GGA-PBEsol run on BaEu2NiO5 (barium europium nickel oxide) (space group Immm, No. 71), (100) face, d_slab = 7.5 Å finished: mean density of states in a window of roughly ±0.2 eV centred on EF = 1.619 states/eV per atom, spin polarization around the Fermi energy = 99.98 %, maximum site-projected spin moment = 6.323 μB
LDA run on intermetallic CoAuCuSn3(10-10) surface (space group P-3m1, No. 164), d_slab = 7.0 Å finished: mean density of states in a window of roughly ±0.2 eV centred on EF = 0.667 states/eV per atom
SCAN+rVV10 run on CaCu2Si (calcium copper silicide) (space group R-3m, No. 166) finished: mean density of states in a window of roughly ±0.2 eV centred on EF = 0.322 states/eV per atom, ⟨vF⟩ = 7.187 10⁵ m/s
r2SCAN+SOC run on intermetallic TiNb2Ru3(110) surface (space group P4/mmm, No. 123), d_slab = 8.6 Å finished: mean density of states in a window of roughly ±0.2 eV centred on EF = 0.742 states/eV per atom
GGA-PBEsol run on intermetallic RhPt(110) surface (space group I41/amd, No. 141), d_slab = 5.4 Å finished: mean density of states in a window of roughly ±0.2 eV centred on EF = 2.055 states/eV per atom
N12 run on intermetallic YZnGa3(100) surface (space group I4mm, No. 107), d_slab = 12.5 Å finished: mean density of states in a window of roughly ±0.2 eV centred on EF = 0.282 states/eV per atom
HSE run on intermetallic Sc4PdGa3(110) surface (space group P4/mmm, No. 123), d_slab = 9.4 Å finished: mean density of states in a window of roughly ±0.2 eV centred on EF = 0.527 states/eV per atom
WC run on Ta6Mo5Co (space group Immm), (001) surface, 6.7 Å film finished: mean density of states in a window of roughly ±0.2 eV centred on EF = 1.093 states/eV per atom, spin polarization around the Fermi energy = -3.46 %, maximum site-projected spin moment = 1.053 μB
OFR2 run on La6CN2 (space group P-1), (110) surface, 9.2 Å film finished: mean density of states in a window of roughly ±0.2 eV centred on EF = 0.979 states/eV per atom
GGA-PBEsol run on HfTiNiSi3 (hafnium titanium nickel silicide) (space group Amm2, No. 38), (010) face, d_slab = 7.4 Å finished: mean density of states in a window of roughly ±0.2 eV centred on EF = 0.680 states/eV per atom
HSE run on intermetallic PdNiSn4(010) surface (space group P21/c, No. 14), d_slab = 3.5 Å finished: mean density of states in a window of roughly ±0.2 eV centred on EF = 0.567 states/eV per atom
r²SCAN run on intermetallic Ti3Ag(100) surface (space group P4/nmm, No. 129), d_slab = 7.2 Å (remark: doubtful: the cells may differ in a second way, such as a distortion that only some of them made, so their differences needn't come from the stated change) finished: mean density of states in a window of roughly ±0.2 eV centred on EF = 0.969 states/eV per atom
HSE run on Ni6Ge2Si(10-10) surface (space group P-62m, No. 189), d_slab = 5.6 Å finished: mean density of states in a window of roughly ±0.2 eV centred on EF = 0.266 states/eV per atom
SOGGA run on SnZrS2Te2 (space group Pm, No. 6) finished: mean density of states in a window of roughly ±0.2 eV centred on EF = 0.270 states/eV per atom
optB88-vdW run on intermetallic Hf3MoRu2(110) surface (space group P4/mmm, No. 123), d_slab = 11.4 Å finished: mean density of states in a window of roughly ±0.2 eV centred on EF = 0.975 states/eV per atom
HISS run on NbTe2 (niobium ditelluride) (space group P63/mmc, No. 194), isolated sheet, thickness of 2 layers finished: mean density of states in a window of roughly ±0.2 eV centred on EF = 0.666 states/eV per atom